{"formula": "3-atom Zn nanocluster on ML h-BN", "case": "unreacted with the surface", "xc": "PBEsol", "remark": "the same calculation in r2SCAN+rVV10 missed its lab check", "total energy difference, heaped or upright configuration minus flat-lying configuration [eV]": 0.08}